## ordered In0.6Ga0.4P0.8Sb0.2 [R3m, rhombohedral]
DFT (r2SCAN) results
volume: 25 A^3/atom

## Ir2LaGeP [P4/nmm, tetragonal]
PET-OMat-S (machine-learned potential) results
volume: 18 A^3/atom

## InAu4Pd [C2/m, monoclinic], neutral In vacancy (V(In)), supercell of 36 atoms
DFT (r2SCAN) results
mean radial displacement of the defect's first coordination shell (positive outward): -0.053 Å
maximum atomic displacement in the host lattice: 0.096 Å

## ordered Cd0.2Hg0.6Zn0.2Se [Imm2, orthorhombic]
DFT (r2SCAN) results
unit-cell edge length a: 4.273 Å
unit-cell parameter b: 4.273 Å
lattice constant c: 30.58 Å